When Ca3FeRhO6 (R-3c, rhombohedral) (at a temperature of 600 K) is calculated with r2SCAN+U, the frequency below which heat is carried (50%) is 90 cm-1 and the frequency below which heat is carried (90%) is 292 cm-1.